When Fe2 Ta1 in Fd-3m is calculated with PET-OMat-S (machine-learned potential), the min. optical phonon freq. at Γ (imag. as negative) is 123.5 cm⁻¹.
We ran MACE-MPA-0 (machine-learned potential) on As1 B1 Cd1 O5 in P3<sub>1</sub>21 and found that its min. optical phonon freq. at Γ (imag. as negative) is -117.8 cm⁻¹.
We ran MACE-MPA-0 (machine-learned potential) on Au1 Ga6 Sr1 in P4/mmm and found that its min. optical phonon freq. at Γ (imag. as negative) is 48.88 cm⁻¹.
When Ba1 Ca1 H1 N1 in P6<sub>3</sub>mc is calculated with PBEsol, the min. optical phonon freq. at Γ (imag. as negative) is 68.45 cm⁻¹.
We ran r2SCAN on NaSnH in P21/m and found that its min. optical phonon freq. at Γ (imag. as negative) is 86.06 cm⁻¹.
We ran PBEsol on Ba1 Cl1 S1 in C2/m and found that its min. optical phonon freq. at Γ (imag. as negative) is 49.03 cm⁻¹, its orientationally averaged electronic relative permittivity ε<sub>r</sub>,∞ is 4.219 and its zero-frequency electronic refractive index (directional average) is 2.054.
When C30H32N2O2 in P-1 is calculated with rVV10, the min. optical phonon freq. at Γ (imag. as negative) is 48.49 cm⁻¹.
We ran EAM (force field) on Al1 Ni3 Pd2 in C2/m and found that its min. optical phonon freq. at Γ (imag. as negative) is 90.09 cm⁻¹.